DFT results

Within r2SCAN, Y2PtN2 [I4/mmm] is found to have a shear modulus of elasticity of 91.7 GPa, a modulus of elasticity in tension of 232 GPa, a Poisson ratio of 0.26, a D_calc of 8.87 g cm⁻³, a bulk modulus of elasticity of 163 GPa and a universal anisotropy index A^U of 0.53. triclinic Na2Cu(C5O5)2·6H2O [No. 2] was studied in r²SCAN+rVV10, where its me* equals 18.00 m_0. monoclinic ScZr5Ir6 [No. 12] was studied in r2SCAN, where its free-carrier plasma frequency equals 4.49 eV, its r.m.s. Fermi speed equals 4.68 ×10⁵ m/s, its ρλ equals 12.5 ×10⁻¹⁶ Ω m², its min. plasma freq. equals 3.94 eV, its ωp,max equals 5.23 eV and its ρλ product along the best axis equals 9.26 ×10⁻¹⁶ Ω m². Within r²SCAN+rVV10, rhombohedral K4La3PuS8 [No. 166] is found to have a cell volume per atom of 28.2 Å3/atom. Within r2SCAN, tetragonal Mg3Ga12Al [No. 123] is found to have an interband imaginary permittivity ε″ at 3 eV of 6.2 and an interband imaginary permittivity ε″ at 5 eV of 1.5. rhombohedral CaY3Ni14 [No. 160] was studied in r2SCAN, where its density of states at the Fermi level equals 0.76 per eV per atom. YCrF6 [C2/m] was studied in r²SCAN+U+rVV10, where its average spin moment per Cr atom including induced moments equals 3 Bohr magnetons. triclinic LaPdF6 [No. 2] was studied in HSE06, where its computed VBM–CBM gap equals 3.34 eV. Within r2SCAN, NbVMo4 [P4/mmm] is found to have a principal component of the electric field gradient at the niobium site of 1.29 ×10²¹ V/m², an EFG asymmetry parameter η at the Nb site of 0.00, an absolute value of eQV_zz/h at the niobium nucleus of 10.0 MHz, a highest pure quadrupole resonance frequency of niobium of 1.67 MHz, a principal component of the electric field gradient at the vanadium site of -0.61 ×10²¹ V/m² and an EFG asymmetry parameter η at the V site of 0.00. Within r2SCAN, tetragonal LaIr3Ga4 [No. 123] is found to have a per-atom electron population of the occupied Ga(4s) states of 1.1, a normalized first moment of the occupied Ga 4s projected density of states about EF of -7.03 eV, a per-atom electron population of the occupied Ga(4p) states of 2.0 and a normalized first moment of the occupied Ga 4p projected density of states about EF of -3.92 eV. Within r2SCAN, BaFeN2 [C2/c] is found to have an elastic stiffness constant C11 of 122 GPa, an elastic stiffness constant C12 of 53.0 GPa, an elastic stiffness constant C13 of 43.6 GPa, an elastic stiffness constant C22 of 101 GPa, an elastic stiffness constant C23 of 32.6 GPa and an elastic stiffness constant C33 of 143 GPa. Within r²SCAN shifted to the HSE06 gap, triclinic Zr2ON2 [No. 1] is found to have a principal index of refraction at λ = 589 nm with vibration direction 4° from c of 2.67, an index of refraction at 28° to the a-axis for a wavelength of 589 nm of 2.68 and a refractive index for 589 nm light polarised at an angle of 56° to the b-axis of 2.69. tetragonal La2Au3Al4Sn [No. 115] was studied in r2SCAN, where its bare Drude plasma energy equals 4.38 eV, its lowest unscreened intraband plasma energy over electric-field directions equals 2.74 eV, its position of the lowest plasmon resonance equals 12.69 eV, its fraction of incident sunlight absorbed by an opaque specimen equals 42 %, its visible light transmittance of a 10 nm film equals 23 % and its width of the photon-energy range with hyperbolic dispersion equals 0.00 eV. tetragonal CaFeSi4O10 [No. 130] was studied in r²SCAN+U, where its me* in the ab plane equals 1.5 m_0 and its electron effective mass me* along the c direction equals 1.8 m_0. triclinic Ni5Cu3Zn3 [No. 1] was studied in r2SCAN, where its interband imaginary permittivity ε″ at 0.5 eV equals 85, its interband imaginary permittivity ε″ at 0.75 eV equals 48, its interband imaginary permittivity ε″ at 1 eV equals 35, its interband imaginary permittivity ε″ at 1.25 eV equals 28, its interband imaginary permittivity ε″ at 1.5 eV equals 23 and its interband imaginary permittivity ε″ at 2 eV equals 17. Within r2SCAN, rhombohedral La3ScO6 [No. 148] is found to have a me* of 0.88 m_0.